Calculations on Co8Hf2NbSc (No. 160) with r²SCAN yield a shear modulus of 80.3 GPa, a Young's modulus of 209 GPa, a Poisson ratio of 0.30, a density of 9.96 g/cm³, a hydrostatic bulk modulus of 178 GPa and a universal anisotropy index of 0.33.
With r²SCAN, we obtain for Zr2O (P312) a resistivity times mean free path along worst axis of 62.2 ×10⁻¹⁶ Ω m².
Calculations on F6HfIn2 (No. 164) with r2SCAN+rVV10 yield a mean Bader charge (In) of 0.94 e, a mean Bader charge (Hf) of 2.90 e and a mean Bader charge (F) of -0.80 e.
With r²SCAN, we obtain for AlAu2Ca2 (No. 15) an interband ε2 (0.5 eV) of 88, an interband ε2 (0.75 eV) of 49, an interband ε2 (1 eV) of 36, an interband ε2 (1.25 eV) of 26, an interband ε2 (1.5 eV) of 17 and an interband ε2 (2 eV) of 9.9.
Calculations on Rb2FePu3O12 (C2/m) with r²SCAN yield an electron density of states mass of 6.6 m_e, an effective density of conduction states at 300 K of 4.3e+20 per cm³, a distance to the next conduction band of its spin of 0.00 eV, a distance to the conduction bottom of the other spin of 0.18 eV, a hole mass of 5.5 m_e and a hole density of states mass of 6.6 m_e.
With r²SCAN, we obtain for Hf3Pd2Ru (No. 123) a plasma frequency of 4.27 eV, a rms Fermi velocity of 4.60 ×10⁵ m/s, a resistivity times mean free path of 13.7 ×10⁻¹⁶ Ω m², a lowest plasma frequency of 2.29 eV, a highest plasma frequency of 4.98 eV and a resistivity times mean free path along best axis of 10.3 ×10⁻¹⁶ Ω m².
With r2SCAN+rVV10, we obtain for Ag3SbTe3 (No. 148) an electron density of states mass of 0.89 m_e, an effective density of conduction states at 300 K of 2.1e+19 per cm³, a distance to the next conduction band of 0.25 eV, a hole mass of 0.39 m_e, a hole density of states mass of 1.4 m_e and an effective density of valence states at 300 K of 4e+19 per cm³.
With r²SCAN, we obtain for Al4Sc5Ti (No. 123) a log moment slope with log volume of 1.04 and a hydrostatic bulk modulus of 80.0 GPa.
With r²SCAN, we obtain for La2W2Si2C (C2/m) a nearest neighbours (W–C) of 2.04 Å, a nearest neighbours (W–Si) of 2.57 Å and a nearest neighbours (La–C) of 2.76 Å.
Calculations on InSr8Zn2 (No. 12) with r²SCAN yield a magnetisation of 0.021 T and a spin polarisation at Fermi level of -57 %.
Calculations on shandite-type Pb2Pd3Se2 with HSE06 yield a calculated band gap with spin-orbit coupling of 0.00 eV.
Calculations on Sc6PdPt5 (Cmmm) with r²SCAN yield a resistivity times mean free path along worst axis of 9.24 ×10⁻¹⁶ Ω m².
Calculations on SrAu9Sn2 (R-3m) with r²SCAN yield a states at Fermi level with spin-orbit coupling of 0.31 per eV per atom.
Calculations on AlIr5Ti4 (No. 123) with r²SCAN yield an absorption of a small sphere in water (400 to 700 nm) of 8.8 μm²/μm³ and an absorption of a small sphere in water (700 to 1350 nm) of 7.3 μm²/μm³.
With r²SCAN, we obtain for Ge3Nd2Zn6 (No. 189) a formation energy of -0.48 eV per atom.
With r²SCAN, we obtain for Ni5CuGa3 (P63/mcm) a formation energy of -0.29 eV per atom.
With r²SCAN, we obtain for Al5Rh2Zr (No. 139) an electrons per atom (filled shells, Zr 4d) of 3.5, a band centre from the Fermi level (filled shells, Zr 4d) of -2.08 eV, an electrons per atom (filled shells, Rh 4d) of 8.5, a band centre from the Fermi level (filled shells, Rh 4d) of -3.20 eV, an electrons per atom (filled shells, Al 3p) of 2.1 and a band centre from the Fermi level (filled shells, Al 3p) of -3.75 eV.
With r²SCAN, we obtain for Al3CoIr2 (No. 123) a plasma frequency of 4.10 eV, a rms Fermi velocity of 7.27 ×10⁵ m/s, a resistivity times mean free path of 22.3 ×10⁻¹⁶ Ω m², a lowest plasma frequency of 3.16 eV, a highest plasma frequency of 4.50 eV and a resistivity times mean free path along best axis of 18.1 ×10⁻¹⁶ Ω m².
Calculations on Ag3Br5 (No. 2) with r2SCAN+rVV10 yield a volume of 26.7 Å³ per atom.
With r²SCAN, we obtain for Au5Sc4Ti (No. 123) a wavelength (dip in reflectance) of 490 nm and a reflectance (dip in reflectance) of 27 %.
With r2SCAN+rVV10, we obtain for C10H12Ag2N2O6S8 (No. 14) a calculated least direct gap of 1.72 eV.
With r2SCAN+rVV10, we obtain for C11H23Cl2NSi2Ti (P-1) an electrons per atom (filled shells, Si 3p) of 1.6, a band centre from the valence band top (filled shells, Si 3p) of -4.01 eV, an electrons per atom (filled shells, C 2p) of 3.3, a band centre from the valence band top (filled shells, C 2p) of -3.82 eV, an electrons per atom (filled shells, Cl 3p) of 5.4 and a band centre from the valence band top (filled shells, Cl 3p) of -2.45 eV.
Calculations on Y3Co4Si4 (Immm) with r²SCAN yield a volume of 16.3 Å³ per atom.
With r²SCAN, we obtain for FeAl2B2 (P4/mbm) an electrons per atom (filled shells, Fe 3d) of 7.0, a band centre from the Fermi level (filled shells, Fe 3d) of -1.76 eV, an electrons per atom (filled shells, Al 3p) of 1.8, a band centre from the Fermi level (filled shells, Al 3p) of -5.98 eV, an electrons per atom (filled shells, B 2p) of 2.8 and a band centre from the Fermi level (filled shells, B 2p) of -4.45 eV.